Simulation summary

Rb3Li3Zn3TeS5 (space group Imm2)
functional: r2SCAN+rVV10
theoretical density: 3.75 g/cm^3
energy relative to the most stable decomposition products: 19 meV atom⁻¹
E_coh: 3.28 eV atom⁻¹

CaBaSi (space group Pnma, No. 62)
functional: r²SCAN
theoretical density: 3.45 g/cm^3
energy relative to the most stable decomposition products: -39 meV atom⁻¹
E_coh: 3.47 eV atom⁻¹

Na2HfB2O6 (space group R-3, No. 148)
functional: r2SCAN+rVV10
theoretical density: 4.71 g/cm^3
energy relative to the most stable decomposition products: -16 meV atom⁻¹
E_coh: 6.37 eV atom⁻¹

CdHfO3·H2O (space group Amm2)
functional: r2SCAN+rVV10
theoretical density: 6.75 g/cm^3
E_coh: 5.12 eV atom⁻¹

NiCuTe2 (space group P-3m1, No. 164)
functional: r²SCAN
theoretical density: 8.08 g/cm^3
energy relative to the most stable decomposition products: 99 meV atom⁻¹
E_coh: 3.34 eV atom⁻¹
DOS at the Fermi level: 0.56 per eV per atom

Sc4Os3In (space group P4/mmm)
functional: r²SCAN
theoretical density: 10.18 g/cm^3
energy relative to the most stable decomposition products: 43 meV atom⁻¹
E_coh: 5.83 eV atom⁻¹
DOS at the Fermi level: 0.57 per eV per atom

Al16Re16Si15As (space group P4mm, No. 99)
functional: r²SCAN
theoretical density: 9.99 g/cm^3
energy relative to the most stable decomposition products: 42 meV atom⁻¹
E_coh: 5.71 eV atom⁻¹
DOS at the Fermi level: 0.12 per eV per atom

Si6B15N14 (space group P-3, No. 147)
functional: r²SCAN
theoretical density: 2.02 g/cm^3
energy relative to the most stable decomposition products: 96 meV atom⁻¹
E_coh: 6.38 eV atom⁻¹

DyRuSi2 (space group P21/m)
functional: r²SCAN
theoretical density: 7.57 g/cm^3
energy relative to the most stable decomposition products: 2 meV atom⁻¹
DOS at the Fermi level: 0.38 per eV per atom

CrB-type scandium monosilicide
functional: GGA-PBEsol
theoretical density: 3.44 g/cm^3
energy relative to the most stable decomposition products: -77 meV atom⁻¹
DOS at the Fermi level: 0.52 per eV per atom
observed: density 3.36 g/cm³ (CrB type)

Mn8LaSr7Se8O48 (space group P1, No. 1)
functional: r2SCAN+U
theoretical density: 4.75 g/cm^3
energy relative to the most stable decomposition products: 88 meV atom⁻¹

PoO2 (polonium(IV) oxide) (space group Fm-3m, No. 225)
functional: r2SCAN+rVV10
theoretical density: 9.95 g/cm^3
E_coh: 3.82 eV atom⁻¹
observed: density 8.9 g/cm³ (cubic, 298 K)

SnSr2SiAs4 (space group C2/c, No. 15)
functional: r²SCAN
theoretical density: 4.67 g/cm^3
energy relative to the most stable decomposition products: 30 meV atom⁻¹
E_coh: 3.62 eV atom⁻¹

GaInCs2TeS3 (space group Cm, No. 8)
functional: r2SCAN+rVV10
theoretical density: 4.08 g/cm^3
energy relative to the most stable decomposition products: 64 meV atom⁻¹
E_coh: 3.48 eV atom⁻¹

Li2TeO4 (space group P21/c)
functional: r2SCAN+rVV10
theoretical density: 4.73 g/cm^3
energy relative to the most stable decomposition products: 16 meV atom⁻¹
E_coh: 4.16 eV atom⁻¹
observed: Li2TeO4 (tetragonal, distorted inverse spinel, P4122): density 4.48 g/cm³ (measured density)

PbZn8Sn3O16 (space group P2)
functional: r2SCAN+rVV10
theoretical density: 6.84 g/cm^3
energy relative to the most stable decomposition products: 6 meV atom⁻¹
E_coh: 4.27 eV atom⁻¹

SiC (space group P-3m1)
functional: r²SCAN
theoretical density: 3.17 g/cm^3
E_coh: 6.34 eV atom⁻¹
observed: SiC (6H, P63mc): density 3.22 g/cm³ (ceramic, 298 K, hot-pressed SiC-N grade, minor sintering additives, about 0.6 wt% O); SiC (phase not stated): cohesive energy 1227.7 kJ/mol, or 6.3621 eV per atom

Mo10As7 (space group P1, No. 1), nonmagnetic calculation
functional: r²SCAN
theoretical density: 8.31 g/cm^3
E_coh: 4.64 eV atom⁻¹
DOS at the Fermi level: 0.561 per eV per atom

Rh2(TeO3)3 (space group Pnma)
functional: r²SCAN
theoretical density: 6.13 g/cm^3
energy relative to the most stable decomposition products: 52 meV atom⁻¹
E_coh: 4.04 eV atom⁻¹

Zn3(BO3)2 (trizinc diborate) (space group P-1, No. 2)
functional: r²SCAN
theoretical density: 4.76 g/cm^3
energy relative to the most stable decomposition products: 75 meV atom⁻¹
E_coh: 5.11 eV atom⁻¹

Mo2CdMgSr2Ba2O12 (space group R-3, No. 148)
functional: r2SCAN+rVV10
theoretical density: 6.06 g/cm^3
E_coh: 5.63 eV atom⁻¹

MgSi4C4O (space group P3m1, No. 156)
functional: r2SCAN+rVV10
theoretical density: 3.26 g/cm^3
E_coh: 6.29 eV atom⁻¹

OsPrSi (space group P4/nmm, No. 129)
functional: r²SCAN
theoretical density: 9.38 g/cm^3
energy relative to the most stable decomposition products: -43 meV atom⁻¹
DOS at the Fermi level: 0.64 per eV per atom

Sn2W12Ta18Cs3Sb4 (space group C2/m, No. 12)
functional: r2SCAN+rVV10
theoretical density: 11.38 g/cm^3
energy relative to the most stable decomposition products: 127 meV atom⁻¹
E_coh: 7.03 eV atom⁻¹
DOS at the Fermi level: 0.68 per eV per atom

Nb4Sc4F27 (space group P-1, No. 2)
functional: r²SCAN
theoretical density: 3.60 g/cm^3
E_coh: 5.54 eV atom⁻¹

GaCsTeS (space group Cc, No. 9)
functional: r²SCAN
theoretical density: 4.03 g/cm^3
energy relative to the most stable decomposition products: 32 meV atom⁻¹
E_coh: 3.24 eV atom⁻¹

Co3Fe2Hf (space group P-3m1, No. 164)
functional: r²SCAN
theoretical density: 9.99 g/cm^3
energy relative to the most stable decomposition products: 88 meV atom⁻¹
E_coh: 5.17 eV atom⁻¹
DOS at the Fermi level: 0.33 per eV per atom

YbB4 (ytterbium tetraboride) (space group P4/mbm, No. 127)
functional: r²SCAN
theoretical density: 7.15 g/cm^3
energy relative to the most stable decomposition products: -73 meV atom⁻¹
E_coh: 5.94 eV atom⁻¹
DOS at the Fermi level: 0.47 per eV per atom
observed: density 7.31 g/cm³ (tetragonal)

wolframite-type nickel(II) molybdate (space group P2/c, No. 13)
functional: r2SCAN+U
theoretical density: 5.70 g/cm^3
energy relative to the most stable decomposition products: -65 meV atom⁻¹

Ti3ZrO8 (space group P2/c, No. 13)
functional: r²SCAN
theoretical density: 4.79 g/cm^3
energy relative to the most stable decomposition products: 3 meV atom⁻¹
E_coh: 6.97 eV atom⁻¹

W2V2O11 (space group Amm2, No. 38)
functional: r²SCAN
theoretical density: 4.58 g/cm^3
energy relative to the most stable decomposition products: 109 meV atom⁻¹
E_coh: 6.05 eV atom⁻¹

thiospinel MnCo2S4
functional: r²SCAN
theoretical density: 4.46 g/cm^3
E_coh: 4.18 eV atom⁻¹